Task: estimate the PBEsol result for Ag<sub>2</sub>CaPbSSe<sub>3</sub> (P1, no. 1).
Answer: N(E) within ~0.2 eV of E<sub>F</sub> 0.483 states/eV per atom

Task: estimate the HSE06 result for Heusler AlNi<sub>2</sub>V.
Answer: N(E) within ~0.2 eV of E<sub>F</sub> 0.404 states/eV per atom and average band velocity magnitude at E<sub>F</sub> 4.790 10⁵ m/s